Compound & Case & Theory & Remark & Transition level above valence band of β-Ga2O3 (0/-1) [eV] \\
\hline
Mg on Ga's site near the interface of amorphous Al2O3 on β-Ga2O3(-201) & 2.2 Å into the β-Ga2O3 from interface 1 & HSE06 hybrid DFT & one site in one model; this method missed its lab check & 0.87 \\